First-principles data

amorphous LaAlO3, one Ne atom, at one cell's bottleneck, in a ring of 2 Al, 2 La and 4 O atoms, centred 1.82 Å from the nearest atom of the undisturbed glass, closest contact Ne to O 2.22 Å / transition-state theory on r²SCAN+rVV10 (remark: not checked against measurements; a learned potential made the glass; uncertain by an order of magnitude or more; a real film may be far more permeable) / base-10 logarithm of the gas permeability of that cell in mol/(m·s·Pa) at 25 °C in the dilute limit -42.2 / base-10 logarithm of the gas permeability of that cell in mol/(m·s·Pa) at 200 °C in the dilute limit -31.8 / base-10 logarithm of the gas permeability of that cell in mol/(m·s·Pa) at 400 °C in the dilute limit -26.5
chd adsorbed on Ru(0001) precovered with 1.9 (Cp) per nm², 1.59 nm² cell, chd: 1,3-cyclohexadiene / r²SCAN+rVV10//rev-vdW-DF2 (remark: the same calculation in rev-vdW-DF2 missed its lab check on clean surfaces) / adsorption energy ΔE_ads (exothermic negative) -2.42 eV
antipolar orthorhombic (Pbca) HfO2 with Y on 6.25% of the cation sites and Mo on 3.12% of the cation sites, stress-free, one quasi-random Hf29Y2MoO64 cell / r²SCAN+rVV10 / effective coordination number of yttrium 6.8 / mean interatomic distance from Y to its bonded neighbors 2.262 angstrom / effective coordination number of hafnium 6.8 / mean interatomic distance from Hf to its bonded neighbors 2.133 angstrom / effective coordination number of molybdenum 6.4 / mean interatomic distance from Mo to its bonded neighbors 1.977 angstrom
RhAl (Pm-3m, cubic), vacancy-mediated iridium diffusion, Rh-site species + V_Rh pair, chemical-potential range cut off by elemental precipitation or spontaneous vacancies, stability against other compounds not imposed / optB86b-vdW on r²SCAN geometries (remark: the same calculation in r2SCAN missed its lab check; diffusion in real samples may be far faster) / activation energy of diffusion with equilibrium vacancies, Rh-rich 5.68 eV / activation energy of diffusion with equilibrium vacancies, Al-rich 3.95 eV
the reaction Ti(CH3)2Cp2(g) + SiH4(g) → TiSi(s) + 16/7 CpH(g) + 2 H2(g) + 4/7 CH4(g) / r²SCAN+rVV10//rev-vdW-DF2 (remark: this method missed its lab check, putting depositions too far uphill) / reaction energy without zero-point or thermal corrections 0.89 eV / free energy change of the reaction at 200 °C, 1 bar of each gas -1.04 eV / free energy change of the reaction at 300 °C, 1 bar of each gas -1.41 eV / free energy change of the reaction at 400 °C, 1 bar of each gas -1.78 eV
amorphous In-Ga-Zn-O (In:Ga:Zn = 5:1:3), O atom (bonded to 4 In; 3.16 Å from the defect) at interstitial H (charge -1; as H on metal; nearest metals In at 1.8 Å, In at 2.0 Å, Zn at 2.5 Å, Zn at 2.7 Å and In at 2.9 Å) / HSE06 on r²SCAN geometries (remark: such values missed their lab check; a learned potential made the glass; usually not the lowest form at this charge) / C_Q (e²qQ/h) of ¹⁷O -1.51 MHz
bare (111)-oriented rhodium surface, ordered monolayer of the phosphonic acid C11H23O3P (R-PO(OH)2 → RPO3H* + ½ H2, R = undec-10-enyl), grafting density 4.02 molecules/nm², 1 per simulation cell / BEEF-vdW on rev-vdW-DF2 geometries (remark: not checked against measurements) / energy of reaction per attached molecule starting from the unfunctionalised substrate and the gas (negative if downhill) -1.52 eV / substrate work function before coating 5.37 eV
Ta (Im-3m), N trapped at a vacancy, N next to 6 Ta, including the vacancy's formation, N taken from N2 gas / PBEsol on rescaled r²SCAN geometries (remark: not checked against measurements) / solution energy E_sol excluding zero-point energy 0.06 eV / energy of dissolution (r2SCAN ZPVE included) 0.08 eV
OH-terminated m-HfO2(001) (7.6 bridging OH nm⁻²), F atom (bonded to C; F-C 1.34 Å; one of 3 alike) of intact adsorbed hexafluoroacetylacetone (enol), surface coverage 0.95 nm⁻² / HSE06 ΔSCF on r²SCAN+rVV10 geometries (remark: its lab check passed, but had no case like this; at best metastable, as a reacted form is lower) / binding energy E_b of the fluorine 1s level with respect to the vacuum level of the surface without adsorbates (calibrated to one measured line) 693.21 eV
hydroxylated MgO(111), with 13.1 bridging OH per nm², reaction O-H* + SiH3(NiPr2) → O-SiH3* + HNiPr2 (first ligand exchange), computational cell spanning 0.91 nm^2 / HSE06-D3(BJ)//r²SCAN+rVV10 (remark: not checked against measurements) / E_ads before reaction (negative = bound) -0.73 eV / reaction energy after byproduct desorption, relative to the separated reactants -1.31 eV / ΔE (separated reactants → adsorbed products, before desorption) -1.90 eV / E_des of the gas-phase product 0.59 eV
cubic diamond (C), B_C–Si_C complex, spin-1/2 defect with charge 0 in a roughly C_3v configuration / HSE06 / summed spin population Σρ(B) 0.31 electrons / summed spin population Σρ(C) 0.50 electrons / summed spin population Σρ(Si) 0.19 electrons
stibnite Sb2S3 (Pnma), interstitial Pt, in the growth that favours it most, with chemical potentials relative to the elements of -0.8 eV for Pt / r²SCAN+rVV10 with HSE06 band edges (remark: a lower state may be missing; not checked against measurements) / defect formation energy at the valence band maximum (q = +4) -1.31 eV / defect formation energy at the valence band maximum (q = +3) -0.51 eV / defect formation energy at the valence band maximum (q = +2) 0.03 eV / defect formation energy at the valence band maximum (q = +1) 0.81 eV / defect formation energy at the valence band maximum (q = 0) 1.34 eV / defect formation energy at the valence band maximum (q = -1) 2.92 eV
amorphous InZnO_x (In/Zn = 1/2), O atom (bonded to 2 In and 2 Zn; 3.28 Å from the defect) at interstitial H (charge +1; as a hydroxyl; nearest metals Zn at 2.4 Å, Zn at 2.4 Å, Zn at 2.5 Å, Zn at 2.6 Å and In at 2.6 Å) / HSE06 on r²SCAN geometries (remark: such values missed their lab check; a learned potential made the glass; the sign means little, as η is near 1) / C_Q (e²qQ/h) of ¹⁷O -1.73 MHz
elementary step HCOOH* → HCOO* + H* on CO-covered Ir(211) with 9.1 preadsorbed CO per nm², periodic surface cell of 1.09 square nanometres / harmonic transition-state theory on RPBE//rev-vdW-DF2 / log10 of the reverse rate constant in s⁻¹ at 300 °C, per site at unit coverages 5.9
adsorbate-free GaN(10-10), reaction N2H4(g) → NH2* + NH2* (dissociative adsorption; NH2 goes to the Ga atom and NH2 to the N atom) at two bonded surface atoms (bare Ga and bare N), 1.32 nm² simulation cell / r²SCAN+rVV10 / product-state bond length of the newly formed N–Ga bond 1.85 angstrom / length of the newly formed N-N bond in the product 1.48 angstrom
low-k organosilicate cluster model Si(CH3)2O(SiH2O) (ring), Si-O bond of Si(CH3)2-O, aqueous cleavage by H3PO4, 3 additional explicit water molecules, 1 M etchant, associative mechanism / ωB97M-V/SMD//B3LYP-D4 (remark: this method missed its lab check) / electronic energy of the reactant complex relative to the isolated reactants -37.7 kJ mol⁻¹ / electronic energy of the Si–O bond-forming first transition state with respect to the separated reactants -27.8 kJ mol⁻¹ / electronic energy of adduct IM1 with respect to the separated reactants -32.8 kJ mol⁻¹ / second-step (2 H transfers) transition-state electronic energy relative to the reactants at infinite separation -14.7 kJ mol⁻¹ / ΔE_elec of INT2 (adduct) vs. separated reactants -18.5 kJ mol⁻¹ / relative electronic energy of TS3 (Si-O scission, separated reactants set to zero) -10.0 kJ mol⁻¹
AlSb (F-43m, cubic), point defect O_i, 1 × 10²⁰ neutral defects per cubic centimeter / r²SCAN + T-matrix and Boltzmann transport (remark: this method missed its lab check; rough, as an atom is too loosely held to be harmonic) / lattice thermal conductivity κ_L at 300 K for a boundary mean free path of 20 nm 4.67 W/(m·K) / lattice thermal conductivity κ_L at 300 K for a boundary mean free path of 100 nm 9.92 W/(m·K) / lattice thermal conductivity κ_L at 300 K for a boundary mean free path of 1000 nm 17.4 W/(m·K)
bare (110) face of GaAs, O atom (bonded to Ga and As of the surface) of adsorbed atomic O, surface coverage 0.74 nm⁻² / r²SCAN ΔSCF on r²SCAN+rVV10 geometries (remark: its lab check passed, but had no case like this; a bond of the surface opens) / binding energy E_b of the oxygen 1s level with respect to the vacuum level of the surface without adsorbates (calibrated to one measured line) 534.79 eV
dissociation of adsorbed SiF3CH3 to adsorbed CH3 and SiF3 on Si-terminated HfSi(210) (lattice constants b < c < a) / harmonic transition-state theory on RPBE//rev-vdW-DF2 / log10(k_f/s⁻¹) at 200 °C -3.3 / log10(k_f/s⁻¹) at 300 °C -0.7 / log10(k_f/s⁻¹) at 400 °C 1.1 / log10 of the reverse rate constant in s⁻¹ at 300 °C, per site at unit coverages 6.0 / log10 of the reaction probability per incident gas molecule at 300 °C -17.2
amorphous La2Si2O7, reaction La-O + CH3OH → La-OCH3 + H-O of one molecule with one La-O bond, at one 2.36 Å bond picked for a low transition state, with the attacked La bonded to 6 O, and the leaving O to 1 Si and 2 La at angles of 101° and 165° to the bond / rev-vdW-DF2 on r²SCAN+rVV10 geometries (remark: the same calculation in r2SCAN+rVV10 missed its lab check on reaction energies; a learned potential made the glass; other bonds change too; the search is unsure in glasses with a metal) / energy of the product minus that of the free molecule plus the empty glass -0.50 eV
cubic BN (F-43m) with Se on 3.12% of the N sites (2.7×10²¹ cm⁻³), periodic array of neutral dopants, at the undoped r2SCAN lattice, no spin-orbit coupling / r²SCAN (remark: not checked against measurements) / Fermi level referenced to the CBM in the charged, jellium-compensated undoped cell with as many conduction electrons 0.743 eV
Pd in place of one Si atom 4.5 Å below the Mo/Si-terminated tetragonal MoSi2(110) surface / r²SCAN+rVV10 on rescaled rev-vdW-DF2 geometries (remark: the same calculation in rev-vdW-DF2 missed its lab check on pure metals) / ΔE_sub (Pd from Pd(s), Si to Si(s)) 2.59 eV
amorphous In-Ga-Zn-O (In:Ga:Zn = 1:3:2), In atom (with a share of the trapped electrons; neighbours O at 2.05, 2.19 and 2.27 Å; nearest metal In at 2.91 Å; 1.8 Å from the defect) at an O vacancy with one H 2.5 Å away (charge -1; as H on metal; the missing O was bonded to 2 In, 1 Ga and 1 Zn; the metals nearest to the vacant site are In at 1.8 Å, In at 1.9 Å, Ga at 2.3 Å, Zn at 2.5 Å and Zn at 3.7 Å) / r²SCAN (remark: not checked against measurements; a learned potential made the glass; metals trap two of the electrons, and in HSE06 such forms are almost never as stable as charge +1; without the cell's charged background, about 0.2 eV higher per unit of positive charge; with the core hole its sign may differ) / In 1s binding energy shift in the initial-state approximation, relative to the In mean in the pristine film 0.15 eV / ΔE_B(In 1s, initial state) with respect to the same site in the defect-free cell -0.10 eV
α-cristobalite SiO2(101) with 4.9 single silanols per nm², etch step (*O)3SiBr + HF(g) → (*O)3SiF + HBr(g) (HF replacing Br), 1.63 nm² cell / transition-state theory on r²SCAN+rVV10 (remark: this method missed its lab check on barriers) / log₁₀ of the surface reaction rate constant k (s⁻¹) from the adsorbed state at 25 °C -14.4 / log₁₀ of the surface reaction rate constant k (s⁻¹) from the adsorbed state at 250 °C -2.9 / log₁₀ of the surface reaction rate constant k (s⁻¹) from the adsorbed state at 600 °C 3.2